Computed values

Calculations on TiSiO4 (space group Cmmm, no. 65) ((010)-plane biaxial strain: +1%) with rigid-ion Morse (force field) yield a lowest zone-centre optic mode frequency (negative when imaginary) of -88.90 cm^-1.

Calculations on P (space group Cmce, no. 64) ((010)-plane biaxial strain: +2.4%) with r²SCAN+D3(BJ) yield a calculated smallest direct gap of 0.364 eV. In experiments on unstrained P (black phosphorus, Cmce), the band gap is 0.3 eV (bulk).

With r²SCAN, we obtain for Mn2Sb (space group P4/nmm, no. 129) (spin-restricted) (remark: doubtful: it includes the strain energy of another functional's geometry) an energy difference ΔE with respect to the ferromagnetically initialised state of 662.5 meV per Mn atom.

Calculations on GeSi6C7 (space group R3m, no. 160) with PET-OMat-S (machine-learned potential) yield a lowest zone-centre optic mode frequency (negative when imaginary) of 104.5 cm^-1.